First-principles data

substrate-free film of 8 cation planes cut parallel to (100) from a halite-type ZnO crystal (Fm-3m), 2×2 slab, coverage of 2 HF per 36 Å² on each face; r2SCAN+rVV10 (remark: not checked against measurements); average bond length d_avg of surface F coordinated to 4 metal atoms: 2.18 Å; average Bader charge on surface F atoms bonded to 4 cations: -0.80 e; average bond length d_avg of surface O coordinated to 4 metal atoms: 1.98 Å; average Bader charge on surface O atoms bonded to 4 cations: -1.24 e; mean cation–OH bond distance for 2-fold coordinated OH at the surface: 1.94 Å; avg. OH Bader charge (at the surface, bound to 2 cations): -0.65 e